indium and tantalum co-doped tetragonal-phase HfO₂ (P42/nmc), at 6.25% and 6.25% of cation sites, respectively (stress-free, one quasi-random Hf28In2Ta2O64 cell) was studied in r2SCAN+rVV10 (remark: the tetragonal cell is distorted, and is tetragonal only on average), where its mean Born effective charge of In equals 3.60 e, its mean Born effective charge of Hf equals 5.26 e, its mean Born effective charge of Ta equals 6.12 e and its mean Born effective charge of O equals -2.61 e.
the transition state for diffusion of H into the Si-terminated tetragonal MoSi2(112) surface (1.2 H atoms/nm², between its most stable site on the surface and that up to 2.15 Å deep) was studied in rev-vdW-DF2, where its vibrational frequency of H in the fixed host (lower of two modes across the path) equals 623 cm⁻¹ and its vibrational frequency of H in the fixed host (higher of two modes across the path) equals 1884 cm⁻¹.
The reaction [C2H3O2]* + Ru(EtCp)2 → EtCp* + [C2H3O2]Ru(EtCp)* (Ru(EtCp)2 = bis(ethylcyclopentadienyl)ruthenium) at a full inhibitor layer of acetic acid (bound by AcOH + OH* → C2H3O2* + H2O; 5.7 per nm²), less one molecule per cell, on OH-covered wurtzite CoO(0001) (5.7 bridging OH/nm²) as a model for the native oxide on Co (1.40 nm² cell) was studied in rev-vdW-DF2//r2SCAN+rVV10 (remark: not checked against measurements; from a constrained structure, not a true saddle; this method nearly closes the oxide's gap), where its transition-state energy (relative to the separated reactants) equals 4.12 eV and its activation barrier (from the adsorbed state) equals 4.77 eV.
Within rev-vdW-DF2, CH3C(C)CHC(CH2)CH3 adsorbed on Ru(0001) is found to have a shortest bond from adsorbate C to surface Ru of 1.99 Å, a shortest bond from adsorbate H to surface Ru of 1.96 Å, a longest C-C bond length within the adsorbate of 1.52 Å and a C-H bond length within the adsorbate of 1.16 Å.
Within r2SCAN+rVV10, an NbOI2-type monolayer of NbOBr2 (at +2% biaxial strain, relaxed from a polar start) (remark: not checked against measurements) is found to have a shortest Nb-O distance (Nb with 6 neighbors) of 1.80 Å, a longest Nb-O distance (Nb with 6 neighbors) of 2.15 Å, a shortest Nb-Br distance (Nb with 6 neighbors) of 2.59 Å and a longest Nb-Br distance (Nb with 6 neighbors) of 2.69 Å.
Within ωB97M-V/SMD//B3LYP-D4, the aqueous etch step in which acid hydrolysis with H₃O⁺ breaks the Si-N bond of Si(OH)₂-NH in silicon nitride modeled as the ring cluster Si(OH)₂NH(SiH₂NH) (3 further explicit waters, etchant at 1 mol/L, an alternative to the lowest path found, associative path) (remark: this method missed its lab check; the vibrations don't confirm a saddle; ωB97M-V's Si-N barriers are far below those from measured etch rates) is found to have a Gibbs energy barrier at 25 °C (largest rise from the reactants or any minimum reached first) of 10.6 kJ/mol.
Within LDA, cation-codoped polar orthorhombic ZrO₂ containing Sc (12.5% of cation sites) and Ta (12.5% of cation sites) (stress-free, one quasi-random Zr24Sc4Ta4O64 cell) (remark: not checked against measurements) is found to have a lattice constant a of 5.187 Å, a lattice constant b of 4.982 Å and a lattice constant c of 5.004 Å.
Al(C₂H₅)(acac)* on Al–Ir-terminated IrAl(110) (acac: acetylacetonate) was studied in rev-vdW-DF2 (remark: this method missed its lab check), where its formation energy (against Al(s), CH4(g), H2O(g) and H2(g)) equals 2.44 eV.
Within RPBE//r2SCAN+rVV10, the removal of one surface atom as Ni(g) on Cl-adsorbed Ni(111) (θ = 19.2 Cl/nm², initially adsorbate-free surface) (0.62 nm² cell) (remark: not checked against measurements; a lower structure may exist; a rebuilt layer, which a real surface needn't reach; an upper bound; its electronic state is in doubt) is found to have a removal energy (at the easiest site found, with any ligands taken from the surface) of 3.66 eV.
A freestanding 1.17-nm-thick (110)-oriented thin film of cubic Nb [Im-3m, no. 229] (5 atomic layers) was studied in r²SCAN (remark: not checked against measurements), where its excess energy over the bulk crystal (0 K) equals 0.428 eV/atom and its excess energy per nominal surface area (0 K) equals 2.20 J/m².
Within RPBE, Rh3 cluster on Cu(111) (lowest form found, unreacted with the surface) (remark: the same calculation in r2SCAN+rVV10 missed its lab check) is found to have a binding energy per atom against isolated adatoms (positive if bound) of 0.70 eV, an energy to detach one atom as an isolated adatom of 1.19 eV, an energy per atom relative to the bulk metal of 1.31 eV and a binding energy per atom against free atoms (positive if bound) of 3.68 eV.
Within HSE06 at r2SCAN's lattice, Si on Hf's site in monoclinic HfO2 [P21/c] (charge +1, C1 symmetry, atom: the defect's Si, with 5 O as neighbours) is found to have a single-atom (Einstein) wavenumber (stiffest axis, with all other atoms held) of 537 cm-1.
Within scalar-relativistic PBE0, an isolated neutral Y–Pt atom pair (lowest electronic state found, relative to the separate atoms) (remark: not checked against measurements; lacks spin-orbit coupling, which matters here) is found to have an interaction energy (1.1 Å apart) of 145.2 eV, an interaction energy (1.2 Å apart) of 89.12 eV, an interaction energy (1.3 Å apart) of 54.18 eV, an interaction energy (1.4 Å apart) of 32.01 eV, an interaction energy (1.5 Å apart) of 17.88 eV and an interaction energy (1.6 Å apart) of 8.909 eV.
the gas-phase conversion of IrCl₃ to Ir(CH₃O)Cl₂ via protonolysis by CH₃OH with release of HCl was studied in ωB97X-D3(BJ) (remark: a ground state's spin is unsure), where its Ir-O distance (new bond in the first product) equals 1.80 Å, its Ir-O Mayer bond order (new bond in the first product) equals 1.16 and its Hirshfeld charge on the Ir in the first product equals 0.27 e.
Within LDA, layered hexagonal (held flat) ZnO with Cd on 41.7% of the cation sites (stress-free, one quasi-random Zn28Cd20O48 cell) (remark: not checked against measurements) is found to have a lattice constant a of 3.540 Å and a lattice constant c of 4.565 Å.
Within r²SCAN, the point defect Wᵢ in monoclinic B₄C [Cm, no. 8] (remark: the spin is unsure; a lower state may be missing) is found to have a unpaired electrons (charge +2) of 0.0, a unpaired electrons (charge +1) of 1, a unpaired electrons (charge 0) of 0.0, a unpaired electrons (charge -1) of 1, a unpaired electrons (charge -2) of 0.0 and a unpaired electrons (charge -3) of 1.
Within rev-vdW-DF2, the reaction 1/2 [RhCl3]2(g) + 3 SiH2Cl2(g) → Rh(s) + 3 SiHCl3(g) + 3/2 H2(g) (remark: this method missed its lab check, putting depositions too far uphill) is found to have an electronic reaction energy of -4.18 eV, a reaction free energy with each gas at 1 bar (200 °C) of -4.54 eV, a reaction free energy with each gas at 1 bar (300 °C) of -4.61 eV and a reaction free energy with each gas at 1 bar (400 °C) of -4.67 eV.
the reaction 6 Al(CH3CH(CH2)CH3)3(g) + 1/2 [ScI3]2(g) → Al3Sc(s) + 3 Al(CH3CH(CH2)CH3)2I(g) + 12 CH3C(CH2)CH3(g) + 6 H2(g) was studied in rev-vdW-DF2 (remark: this method missed its lab check, putting depositions too far uphill), where its electronic reaction energy equals 8.05 eV, its reaction free energy with each gas at 1 bar (200 °C) equals -3.92 eV, its reaction free energy with each gas at 1 bar (300 °C) equals -6.05 eV and its reaction free energy with each gas at 1 bar (400 °C) equals -8.19 eV.
Within LAK on r2SCAN+rVV10 geometries, 2H-MoTe₂ (P63/mmc) with 12.5% of the Mo atoms replaced by Ta (1.6×10²¹ cm⁻³) (bulk layered crystal, periodic array of neutral dopants, at the undoped r2SCAN+rVV10 lattice, no spin-orbit coupling) (remark: the same calculation in HSE06 missed its lab check) is found to have a computed change in the band gap (undoped host with as many holes in jellium) of -0.002 eV.
Within r²SCAN, the point defect Nᵢ in Ge-I is found to have a Bader charge of the N atom (defect charge -1) of -1.47 e.
Within PBEsol on r2SCAN geometries, Cu diffusion via vacancies in cubic ZrN [Fm-3m, no. 225] (on Zr's site, paired with a vacancy of Zr) (remark: not checked against measurements) is found to have a solute-vacancy binding energy (positive if they attract) of 0.19 eV.
The point defect Bi(Zr) in orthorhombic ordered Hf₀.₅Zr₀.₅O₂ [Cmmm, no. 65] was studied in DD-RSH-CAM (remark: this method missed its lab check), where its highest stable charge equals 1 e and its lowest stable charge equals -1 e.
an isolated neutral Sb–Ta atom pair (lowest electronic state found, spin-unrestricted) was studied in scalar-relativistic ωB97M-V (remark: unlike r2SCAN's), where its net number of unpaired spins (1.1 Å apart) equals 0.00, its net number of unpaired spins (2 Å apart) equals 0.00 and its net number of unpaired spins (2.2 Å apart) equals 0.00.
An ordered monolayer of the thiol C6H6S (R-SH → RS* + H*, R = phenyl, H* on a surface anion) on bare anatase TiO2(101) (2.58 molecules per nm², 1 per cell) was studied in rev-vdW-DF2 (remark: not checked against measurements; protons moved, so the layer isn't quite the equation's product), where its reaction energy per molecule (from the uncoated surface and the gas, negative if favourable) equals -1.21 eV and its reaction energy per area (from the uncoated surface and the gas, negative if favourable) equals -3.1 eV/nm².
Within rev-vdW-DF2 on r2SCAN+rVV10 geometries, one Li atom on free-standing monolayer 1H-MoS2 with a 21.8° tilt boundary of pentagons and heptagons, with Mo-Mo bonds (remark: not checked against measurements) is found to have a barrier to pass through the sheet from where it lands of 1.89 eV.
Within RPBE//r2SCAN+rVV10, the reaction Hf(hfac)2* + F* + Hhfac(g) → Hf(hfac)3* + HF(g) at a top Hf atom (originally bonded to 6 F) on (100) HfF₄ (1.52 nm² cell) (remark: not checked against measurements; a state may be metastable; crowded by its periodic images) is found to have a reaction energy of the ligand's uptake of 2.77 eV.
Within transition-state theory on HSE06-D3(BJ) on r2SCAN+rVV10 geometries, one He atom on free-standing graphene with a ten-atom hole (two fused rings) whose 8 rim atoms each carry one H (remark: not checked against measurements; rough, by a factor of ten or more; no tunnelling) is found to have a log10 of the rate of crossing the barrier through the sheet in s⁻¹ (per opening, from the gas at 1 bar, 25 °C) of 6.5 and a log10 of the rate of crossing the barrier through the sheet in s⁻¹ (per opening, from the gas at 1 bar, 400 °C) of 7.2.
Within r2SCAN-D4//ωB97X-D3(BJ), the gas-phase oxidative addition Ir(C2H4)Cp + H2O → IrH(C2H4)Cp(OH) (remark: the same calculation in ωB97M-V missed its lab check on activation energies) is found to have an activation enthalpy at 298 K (from separated reactants, singlet path) of -16.1 kJ/mol.
Within r²SCAN, cubic La₃PbC [Pm-3m, no. 221] is found to have a lattice constant a of 5.241 Å.
Within rev-vdW-DF2, the reaction Ir(CH2CHCHCH2)Cp(g) + 18 H2O(g) → Ir(s) + 9 CO2(g) + 47/2 H2(g) (remark: this method missed its lab check, putting depositions too far uphill) is found to have an electronic reaction energy of 6.44 eV, a reaction free energy with each gas at 1 bar (200 °C) of -4.38 eV, a reaction free energy with each gas at 1 bar (300 °C) of -5.79 eV and a reaction free energy with each gas at 1 bar (400 °C) of -7.26 eV.
Within PBEsol ΔSCF on r2SCAN+rVV10 geometries, a surface Y atom (bonded to 6 O; 1.6 Å below the surface's top heavy atom; one of 13 alike) of hydroxylated bixbyite Y2O3(111), with 3.1 bridging OH per nm² (remark: its lab check passed, but had no case like this; less sure for a transition metal in a compound) is found to have a core-level Y 3d5/2 binding-energy shift (relative to the substrate's own line) of 0.37 eV.
a single Cl-for-O substitution in an amorphous oxide with cation composition In:Ga:Zn = 10:1:1 (at an O site originally bonded to In at 2.01 Å, In at 2.12 Å, In at 2.14 Å) was studied in HSE06 (remark: a learned potential made the glass; not checked against measurements; one site in one model), where its transition level below conduction band (+1/-1) equals -0.81 eV.